* cubic Co<sub>3</sub>SnB (Pm-3m, no. 221): r2SCAN meta-GGA bulk elastic modulus 188 GPa
* CsYMnSe3 (Cmcm): r2SCAN meta-GGA bulk elastic modulus 25 GPa
* Li2Cr2O7 (C2/c): r2SCAN meta-GGA bulk elastic modulus 36 GPa
* shcherbinaite (V<sub>2</sub>O<sub>5</sub>): r2SCAN+U bulk elastic modulus 64 GPa; vs experimental value: bulk modulus 50 GPa
* CaAgPO4 (Cmcm): r2SCAN meta-GGA bulk elastic modulus 103 GPa
* tetragonal InAlBi<sub>2</sub> (I-42d, no. 122): r2SCAN meta-GGA bulk elastic modulus 40 GPa
* B2 TiBe: r2SCAN meta-GGA bulk elastic modulus 130 GPa
* monoclinic SbSe<sub>2</sub> (C2/m, no. 12): r2SCAN meta-GGA bulk elastic modulus 22 GPa